Zr-O bond-breaking reaction in wet etching of Zr silicate by aqueous HCl (cluster model ZrF3-OSi(OH)3), 3 further explicit waters, etchant at 1 mol/L, its parts already together, a path on which the metal first binds the new group | r2SCAN-D4/SMD//B3LYP-D4 (remark: this method missed its lab check; the metal has fewer neighbors than in many solids, so may react far more easily than its film; the metal may hold too few waters; ωB97M-V's barriers on metals are below measured ones; forms with a further bridge, which can be much lower, were left out) | overall free-energy barrier ΔG‡ (25 °C, largest climb from the reactants or any earlier minimum) 40.9 kJ/mol | log10 of the reaction rate per bond in 1/s from the Eyring equation at 25 °C with the preassociated etchant complex at 1 M 5.6
TiSi2 (titanium disilicide) in Cmcm, #63, I interstitial, I takes a site of Si and pushes that atom out, under 1 bar of I2, if no compound forms | PBEsol on rescaled r2SCAN geometries (remark: not checked against measurements; the lowest interstitial has a host atom off its site, which may take a high barrier to reach; the small cell strains the interstitial, raising its energy) | log10 of the iodine solubility (atoms per host atom) at 100 °C -117.7 | log10 of the iodine solubility (atoms per host atom) at 400 °C -67.5 | log10 of the iodine solubility (atoms per host atom) at 800 °C -44.2
Si–Si bond rupture in aqueous medium with F⁻ as the etching species (silicon represented by the cluster Si(SiH3)F2–SiH3), 2 further explicit waters, etchant at 1 mol/L, associative path | r2SCAN-D4/SMD//B3LYP-D4 (remark: this method missed its lab check) | G_rel of the product complex (25 °C, reference: infinitely separated reactants) -135.4 kJ/mol
vitreous WO3, reaction W-O + HCl → W-Cl + H-O of one molecule with one W-O bond, at one 1.69 Å bond picked as typical, with the attacked W bonded to 5 O, and the leaving O to 1 W | rev-vdW-DF2 on r2SCAN+rVV10 geometries (remark: the same calculation in r2SCAN+rVV10 missed its lab check on reaction energies; a learned potential made the glass; its cells are open ones, with large voids; the search is unsure in glasses with a metal; the attacked bond doesn't fully break) | energy change on reaction, starting from the free gas and the gas-free glass (negative when favoured) -0.12 eV
In-Ga-Zn oxide (amorphous, 2:1:1 metal atomic ratio), O atom (bonded to 2 Ga and 1 Zn; 3.53 Å from the defect) at an O vacancy (charge +2; the missing O was bonded to 3 In and 1 Zn; nearest metals In at 2.2 Å, In at 2.4 Å, In at 2.4 Å, Zn at 2.9 Å and Ga at 3.5 Å) | r²SCAN (remark: not checked against measurements; a learned potential made the glass; includes a lasting rearrangement of the glass; without the cell's charged background, about 0.2 eV higher per unit of positive charge; with the core hole its sign may differ) | initial-state O 1s binding energy relative to the average for oxygen in the defect-free film -0.31 eV | ΔEB(O 1s, initial state) with respect to the same site in the defect-free cell -0.05 eV
(111) face of bare aluminum, ordered monolayer of the carboxylic acid C12H24O3 (R-COOH → RCOO* + ½ H2, R = 11-hydroxyundecyl), 4.15 molecules per nm², 2 per cell | rev-vdW-DF2 (remark: this kind of calculation missed its lab check) | ML thickness (top atom of uncoated substrate to top atom of film, leaving out H) 13.7 Å
In-Ga-Zn oxide (amorphous, 5:1:6 metal atomic ratio), Zn atom (bonded to 4 O; 3.10 Å from the defect) at an O vacancy (charge +2; the missing O was bonded to 1 In, 1 Ga and 2 Zn; nearest metals Zn at 1.9 Å, Zn at 2.2 Å, Ga at 2.4 Å, In at 2.6 Å and Zn at 3.1 Å) | LAK on r2SCAN geometries (remark: such values missed their lab check; a learned potential made the glass) | ⁶⁷Zn quadrupole coupling C_Q (eQV_zz/h) 15.7 MHz
α-cristobalite SiO2(101) with 4.9 single silanols per nm², band of the Si-O stretch of OH bonded to Si (mixed with the bend of OH bonded to Si; motion of the slab's own bonds; the higher in wavenumber of 2 such; 6 modes per cell) at the reacting site before the step O-HfCl3* + Me2NNH2 → O-HfCl2(NHNMe2)* + HCl (earlier: HfCl4 binds at O-H and loses Cl as HCl), 1.6 nm² cell | PBEsol (remark: not checked against measurements; rough, from few k-points) | IR intensity per cell summed over both in-plane directions 480 km/mol
Nb (niobium metal) in Im-3m, #229, in shear on (110) along [001], other stresses relaxed | RPBE (remark: past the first instability in r2SCAN) | shear force per unit deformed area at 35% shear strain 14.9 GPa | shear force per unit deformed area at 38.5% shear strain 15.2 GPa | shear force per unit deformed area at 40.2% shear strain 14.9 GPa | shear force per unit deformed area at 42% shear strain 14.6 GPa
gas-phase dissociation NbCl5(NCMe)⁺ → NbCl5 + MeCN⁺, NCMe: acetonitrile | ωB97M-V//ωB97X-D3(BJ) (remark: not checked against measurements) | E_diss at 0 K 3.28 eV
reaction Si3H8* → SiH3SiH2* + SiH3* on Si-terminated NiSi2(111) whose surface already holds 5.2 CH2CHCH2 per nm², 1.15 nm² cell | optB88-vdW//rev-vdW-DF2 (remark: the same calculation in rev-vdW-DF2 missed its lab check on clean surfaces' barriers; the surface itself rearranges; the layer has a lower arrangement that the search missed; the search may have missed a lower arrangement of the layer; no saddle, and the path may rise further) | ΔE_max of the proposed path vs. adsorbed reactant 2.99 eV
amorphous oxide of Ga and Zn in the atomic ratio 1:1, O atom (neighbours Ga at 1.84 Å (which has 3 O), Ga at 1.84 Å (4 O), Zn at 2.03 Å (4 O); 3.35 Å from the defect) at an O vacancy holding one H (charge 0; as H on metal; the missing O was bonded to 3 Ga; nearest metals Ga at 1.6 Å, Ga at 2.0 Å, Ga at 2.1 Å, Zn at 3.2 Å and Zn at 3.3 Å) | LAK on r2SCAN geometries (remark: not checked against measurements; a learned potential made the glass; it may ionize in a larger cell; this form is never the stable one in HSE06) | ¹⁷O isotropic hfcc -70.9 MHz | principal value of A(¹⁷O) with the smallest magnitude -59.4 MHz | principal value of A(¹⁷O) with the second-largest magnitude -59.7 MHz | largest-magnitude principal value of the ¹⁷O hyperfine tensor -93.7 MHz
an O vacancy near the interface of amorphous Al2O3 on ZnO(11-20), 0.6 Å into the ZnO from interface 2, at a site bonded to 1 Al + 3 Zn | HSE06 (remark: one site in one model) | M_tot (spin) for charge state +2 0.00 μB | shortest Zn-Zn distance across the vacancy in charge state +2 3.53 Å
C2H4 on Rh(100), 1.16 nm² cell | rev-vdW-DF2 (remark: at best metastable in rev-vdW-DF2; a forced packing, past saturation) | average chemisorption or physisorption energy per adsorbate at 7.7 per nm², negative if bound -0.44 eV
free film of brookite (Pbca) TiO2, with water at a chemical potential of -1.0 eV from a free molecule's energy at 0 K, from bulk and surface energies alone | LDA on r2SCAN+rVV10 geometries (remark: the same calculation in r2SCAN+rVV10 missed its lab check; probably wrong, as the bulk phases come out in the wrong order; rough under about 2 nm) | thickness above which it is more stable than the rutile (P42/mnm) phase (at that phase's density) 0.72 nm
CCHCHCHC* decomposition to CHCHCHC* + C* on Mo/Si-terminated MoSi2 (110) of the tetragonal polymorph | RPBE//rev-vdW-DF2 (remark: not checked against measurements) | ΔE_rxn (species adsorbed separately) 0.25 eV
Al(Me-amd)(C2H5)2* → Al(Me-amd)(C2H5)* + C2H5* on the Al/Ru-terminated RuAl(110) surface, Me-amd: N,N'-dimethylacetamidinate | optB88-vdW//rev-vdW-DF2 (remark: this method puts whole depositions too far uphill) | ΔE_rxn (species adsorbed separately) -0.27 eV
a Si dangling bond (backed by three Si) near the interface of HfSiO4 on Si(001), 0.5 Å into the Si from interface 2, the lower (001) face of Si against HfSiO4, total charge 0, reaction: Si• + H2O → Si-OH + H | r²SCAN (remark: one path at one site in one model; the released atom ends up bonded, not free; an end point may not be fully relaxed; more than one step, with one saddle converged; not checked against measurements) | ΔETS vs. DB⁰ + H2O(g) 0.63 eV
amorphous oxide of Ga and Zn in the atomic ratio 1:5, O atom (bonded to 4 Zn; 2.58 Å from the defect) at an O vacancy (charge +2; the missing O was bonded to 1 Ga and 3 Zn; nearest metals Zn at 2.2 Å, Zn at 2.4 Å, Zn at 2.8 Å, Ga at 2.9 Å and Ga at 3.1 Å) | r²SCAN (remark: such values missed their lab check; a learned potential made the glass; includes a lasting rearrangement of the glass) | ¹⁷O quadrupole coupling constant (C_Q) -2.65 MHz | η (EFG) 0.44
GaP (gallium(III) phosphide), As dopant on a Ga site, charge -1, spin 1/2, about C3v symmetry, nucleus: Ga with 4 P at 2.35 to 2.37 Å, 3.14 Å from the atom with the most spin, mean of 3 alike | r2SCAN on HSE06 geometries (remark: the isotropic part lacks core polarization; in a test radical the isotropic part was over 25% off the all-electron value) | ⁶⁹Ga isotropic hyperfine coupling -24.1 MHz | anisotropic part (A∥ − a_iso)/2 of the ⁶⁹Ga hyperfine interaction -1.93 MHz
the reactant complex of the gas-phase ligand exchange ReCl5 + Zn(C2H5)2 → Re(C2H5)Cl4 + Zn(C2H5)Cl, triplet | ωB97X-D3(BJ) | Zn-Cl bond distance (bond that forms during the reaction) 2.92 Å | zinc-chlorine bond order from Mayer analysis for the bond that the reaction forms 0.09
4H-carborundum in P63mc, #186, B dopant on a C site adjacent to a Mg dopant on a Si site, 4H polytype, charge -2, spin 1/2, on the quasi-cubic site of C and the quasi-cubic site of Si, about C3v symmetry | HSE06 | total spin-up minus spin-down population of the B atoms 0.53 electrons | total spin-up minus spin-down population of the C atoms 0.24 electrons | total spin-up minus spin-down population of the Mg atoms 0.11 electrons | total spin-up minus spin-down population of the Si atoms 0.12 electrons
bond scission in a free Cr(CO)5(PH3) molecule to form Cr(CO)4(PH3) and CO | r2SCAN-D4//ωB97X-D3(BJ) (remark: not checked against measurements) | bond dissociation energy at 0 K 1.96 eV
α-SnO in P4/nmm, interstitial H, charge +1, C1 but nearly Cs symmetry, local vibrational mode: the highest of 3, mainly a stretch of O-H | r²SCAN (remark: the structure may be metastable in r2SCAN) | kinetic energy distribution (KED) fraction for the H atom in the defect 0.94 | modal KE fraction (O neighbour, 0.99 Å from defect H) 0.06 | vibration angle of the defect's H atom with respect to the c-axis 42 degrees
vitreous ZrSiO4, one N2 molecule, at one cell's bottleneck, centred 1.91 Å from the nearest atom of the undisturbed glass, closest contact N to O 2.21 Å | r2SCAN+rVV10 (remark: not checked against measurements; a learned potential made the glass; bonds of the glass change; what the saddle joins is unconfirmed; the barrier is only a lower bound for its path) | energy barrier for permeation from the gas phase to the highest saddle point on the most favourable path through the glass 2.15 eV | Ea for diffusion (highest transition state on the easiest route through the glass vs. the most stable site) 1.97 eV | permeation-barrier zero-point correction ΔE_ZPE 0.08 eV
shorted metal-ferroelectric-metal structure of Pca2_1 ZrO2(001) with Mo(110) as top and bottom electrodes, 8 cation planes thick, bcc Mo strained to fit the film, abrupt single-domain model, polarization counted from cubic fluorite, with 1/2 O removed and 1/2 N added for each outermost cation at its top interface, polarized toward the top interface, planes counted from the interface that the polarization points away from | r2SCAN+rVV10 (remark: not checked against measurements) | out-of-plane polar offset Δz(cation–anion) at cation plane 2 0.23 Å | out-of-plane polar offset Δz(cation–anion) at cation plane 3 0.25 Å | out-of-plane polar offset Δz(cation–anion) at cation plane 4 0.25 Å | out-of-plane polar offset Δz(cation–anion) at cation plane 5 0.25 Å | out-of-plane polar offset Δz(cation–anion) at cation plane 6 0.25 Å | out-of-plane polar offset Δz(cation–anion) at cation plane 7 0.25 Å
Ru(acac)3 adsorbed on Ru(0001) precovered with 15.7 Zn per nm², 1.59 nm² cell, acac: acetylacetonate | rev-vdW-DF2 (remark: this method missed its lab check on clean surfaces) | surface binding energy of the adsorbate, Eb (negative if bound) -0.56 eV
ordered GeSe0.75S0.25 in P-1, #2, Ru dopant on a Ge site, an ordered alloy, on the 2i site with 1 S + 2 Se neighbours at a mean 2.53 Å | HSE06 | nearest-neighbor Ru-S distance (charge state 0) 2.42 Å | off-centre displacement of the Ru atom at charge 0 0.94 Å | nearest-neighbor Ru-S distance (charge state -1) 2.44 Å | off-centre displacement of the Ru atom at charge -1 0.93 Å | nearest-neighbor Ru-Ge distance (charge state -2) 2.40 Å | off-centre displacement of the Ru atom at charge -2 0.91 Å
am-Al2O3 with a surface OH concentration of 7.2 per nm², N atom (bonded to 2 C and W, and to Al of the surface) of intact adsorbed W(NtBu)2(NMe2)2, coverage 0.45 per nm² | r2SCAN ΔSCF on r2SCAN+rVV10 geometries (remark: its lab check passed, but had no case like this; one small patch, and a learned potential made the glass; the surface is metastable, as it has a lower form; at best metastable, as a reacted form is lower) | BE(N 1s) relative to E_vac of the surface prior to adsorption (single-line experimental calibration) 403.55 eV
VN in P-6m2, Fe on V's site | RPBE on r2SCAN geometries (remark: not checked against measurements) | dissolution energy of Fe with elemental bulk Fe and V as reference states 2.66 eV
ZnSe (zinc(II) selenide), Ga dopant on a Zn site, charge +1 | HSE06 | on-site IFC of Ga (isotropic) 9.5 eV/Å²
second intermediate in the aqueous cleavage of the Si-C bond of SiF3-CH2F (a cluster model of a low-k film, as made or after a plasma) by F⁻, 3 further explicit waters, etchant at 1 mol/L, associative path; at this point: adduct | ωB97M-V/SMD//B3LYP-D4 | Wiberg bond index (WBI) for the Si-C bond to the departing group 0.67 | intrinsic atomic orbital partial charge on the central silicon atom 1.89 e | leaving-carbon IAO charge -0.38 e | WBI of the newly formed Si–O bond 0.36